Calculated properties

| Compound | Symmetry | Case | Theory | Remark | True compressive stress at 8% compression [GPa] | True compressive stress at 10% compression [GPa] | True compressive stress at 12% compression [GPa] | True compressive stress at 14% compression [GPa] | True compressive stress at 16% compression [GPa] | True compressive stress at 18% compression [GPa] |
|---|---|---|---|---|---|---|---|---|---|---|
| platinum dialuminide (PtAl2) | Fm-3m | C1 fluorite lattice, compression ∥ [111], all other σij = 0 | r²SCAN | past the first instability in r2SCAN | 11.9 | 14.9 | 18.1 | 21.2 | 24.2 | 27.1 |